Formula & Space group & Method & Result \\
\hline
CuGaIrPt & F4̄3m, no. 216 & r²SCAN & interband contribution to ε_2 at 3 eV 12; interband contribution to ε_2 at 5 eV 6.6 \\
HoNiSn & P-62m & r²SCAN & interband contribution to ε_2 at 3 eV 19; interband contribution to ε_2 at 5 eV 9.0 \\
IrPdTe₄ & P2/m, no. 10 & r2SCAN+rVV10 & interband contribution to ε_2 at 3 eV 12; interband contribution to ε_2 at 5 eV 5.5 \\
Zr3PdPt2Ga2Al & Amm2 & r²SCAN & interband contribution to ε_2 at 0.5 eV 8.9; interband contribution to ε_2 at 0.75 eV 21; interband contribution to ε_2 at 1 eV 34; interband contribution to ε_2 at 1.25 eV 26; interband contribution to ε_2 at 1.5 eV 24; interband contribution to ε_2 at 2 eV 31 \\
TcTlZr₂ & P4/mmm, no. 123 & r²SCAN & interband contribution to ε_2 at 0.5 eV 54; interband contribution to ε_2 at 0.75 eV 39; interband contribution to ε_2 at 1 eV 25; interband contribution to ε_2 at 1.25 eV 23; interband contribution to ε_2 at 1.5 eV 27; interband contribution to ε_2 at 2 eV 31 \\
AuZn₂Zr & Cmcm, no. 63 & r²SCAN & interband contribution to ε_2 at 3 eV 13; interband contribution to ε_2 at 5 eV 11 \\
Hf₂PbC (hafnium lead carbide) & P6₃/mmc, no. 194 & r²SCAN & interband contribution to ε_2 at 3 eV 13; interband contribution to ε_2 at 5 eV 11 \\
AuGeTe & P1, no. 1 & r2SCAN+rVV10 & interband contribution to ε_2 at 3 eV 16; interband contribution to ε_2 at 5 eV 7.5 \\